Calculated properties

[PBE0-D3(BJ)] gaseous Bi(OH): dipole moment μ = 1.95 D, HOMO energy, E_HOMO = -5.69 eV, calculated E_LUMO − E_HOMO = 3.09 eV, zero-point vibrational correction = 31.4 kJ/mol, absolute entropy at 298 K (standard state) = 271 J/(mol K), strongest infrared absorption peak, harmonic wavenumber = 554 cm^-1
[scalar-relativistic r2SCAN] Br + Kr system (two neutral atoms in free space), lowest electronic state found, positive if the Kr end is positive: μ at 0.7 Å separation = 0.67 D, μ at 0.8 Å separation = 0.72 D, μ at 0.9 Å separation = 0.77 D, μ at 1 Å separation = 0.81 D, μ at 1.1 Å separation = -0.05 D, μ at 1.2 Å separation = 0.06 D